ZrC (Fm-3m), Rh migration by the vacancy mechanism, on C's site, paired with a vacancy of C
functional: PBEsol on r2SCAN geometries
remark: not checked against measurements; activation energies built on it missed their lab check
barrier to long-range 3D migration: 2.55 eV
E_saddle,max (solute hops) − E_min (solute–vacancy pair): 0.90 eV

hexagonal Pd₂Si (P-62m), Na interstitial migration
functional: PBEsol on r2SCAN geometries
remark: not checked against measurements
migration energy along [001]: 2.65 eV
formation energy of the highest transition state for Na migration, referenced to bulk Na: 4.17 eV

diffusion of the O self-interstitial along the (-101) twin boundary in monoclinic HfO2, q = -2 e
functional: r2SCAN
remark: this method missed its lab check; no finite-size charge correction; may depend on the cell's width
migration barrier along [010]: 1.72 eV
migration barrier along the easiest direction, referenced to bulk: 0.90 eV

cubic HfN (Fm-3m), vacancy-mediated Ca diffusion, occupying the Hf lattice site, associated with a missing Hf atom
functional: PBEsol on r2SCAN geometries
remark: not checked against measurements; activation energies built on it missed their lab check
barrier to long-range 3D migration: 4.92 eV
E_saddle,max (solute hops) − E_min (solute–vacancy pair): 3.70 eV

cubic HfC (Fm-3m), vacancy-mediated Si diffusion, occupying the Hf lattice site, associated with a missing Hf atom
functional: r2SCAN
remark: not checked against measurements; a lower path may be missing; activation energies built on it missed their lab check
barrier to long-range 3D migration: 4.11 eV
E_saddle,max (solute hops) − E_min (solute–vacancy pair): 2.16 eV

tetragonal IrO₂ (P4₂/mnm), Re interstitial migration
functional: r2SCAN
remark: not checked against measurements
migration energy along [001]: 0.62 eV
barrier to long-range 3D migration: 1.53 eV
formation energy of the highest transition state for Re migration, referenced to bulk Re: 4.74 eV
energy of the true interstitial relative to the lowest-energy configuration, in which it occupies a host site: 0.22 eV
migration barrier for purely interstitial diffusion, without occupying a host lattice site: 0.40 eV

tetragonal NbAl₃ (I4/mmm), vacancy-mediated Cd diffusion, occupying the Al lattice site, associated with a missing Al atom
functional: r2SCAN
remark: not checked against measurements; activation energies built on it missed their lab check
barrier to migration parallel to the (001) plane: 1.05 eV
upper bound on the 3D migration barrier: 1.45 eV
E_saddle,max (solute hops) − E_min (solute–vacancy pair): 1.05 eV

tetragonal WSi₂ (I4/mmm), substitutional W on the Si sublattice paired with a single Si vacancy
functional: RPBE
remark: the same calculation in r2SCAN missed its lab check on diffusion in compounds; a lower path may exist; uses lower magnetic states in which it wasn't relaxed
Em along c: 3.11 eV

diffusion of the Ta vacancy in bulk WC-type TaN
functional: RPBE
remark: not checked against measurements
migration energy: 1.71 eV

wurtzite BeO (P63mc), N migration by the vacancy mechanism, path: the lowest for long-range travel within one plane, on O's site, paired with a vacancy of O, charge -1
functional: r2SCAN
remark: not checked against measurements
migration barrier: 4.93 eV

alpha-Ti (P63/mmc), Ni migration by the vacancy mechanism, path: the lowest for long-range travel within one plane, on Ti's site, paired with a vacancy of Ti
functional: RPBE
migration barrier: 0.70 eV

tetragonal Ru₂Al₃ (I4/mmm), vacancy-mediated Sc diffusion, occupying the Al lattice site, associated with a missing Al atom
functional: optB86b-vdW on r2SCAN geometries
remark: not checked against measurements; an upper bound; activation energies built on it missed their lab check
barrier to migration parallel to the (001) plane: 1.13 eV
upper bound on the 3D migration barrier: 3.47 eV
E_saddle,max (solute hops) − E_min (solute–vacancy pair): 0.64 eV

tetragonal Ti₂N (P4₂/mnm), Nb interstitial migration
functional: r2SCAN
remark: not checked against measurements
migration energy along [1-10]: 1.09 eV
barrier to long-range 3D migration: 1.32 eV
formation energy of the highest transition state for Nb migration, referenced to bulk Nb: 6.76 eV
energy of the true interstitial relative to the lowest-energy configuration, in which it occupies a host site: 0.55 eV
migration barrier for purely interstitial diffusion, without occupying a host lattice site: 0.77 eV

diffusion of the interstitial H along the coincidence interface of Al3Sc(111) with Si-terminated 3C-SiC(111), 4:13 coincidence cell, rotation angle 13.9°, SiC strained by 4.1% and 4.1%
functional: PBEsol
remark: the same calculation in r2SCAN missed its lab check; an idealized interface
migration barrier along [10-1]: 0.65 eV
migration barrier along [-12-1]: 0.65 eV
migration barrier along the easiest direction, referenced to bulk: 0.45 eV
migration barrier in the easiest direction minus the bulk's, plus the segregation energy: -0.29 eV

diffusion of the interstitial Cu along the Σ5 (001) twist grain boundary in rock-salt TiN
functional: r2SCAN
remark: not checked against measurements
migration barrier along [310]: 5.27 eV
migration barrier along [-130]: 5.27 eV
migration barrier along the easiest direction, referenced to bulk: 4.06 eV
migration barrier in the easiest direction minus the bulk's, plus the segregation energy: -3.21 eV

diffusion of the pair of substitutional As and a vacancy on Si sites along the (113) twin boundary in C54 TiSi2, with a the shortest axis and c the longest
functional: RPBE
remark: not checked against measurements
migration barrier along [1-10]: 1.16 eV
Em in the plane, perpendicular to [1-10]: 1.47 eV
migration barrier along the easiest direction, referenced to bulk: 0.46 eV
migration barrier in the easiest direction minus the bulk's, plus the segregation energy: -1.24 eV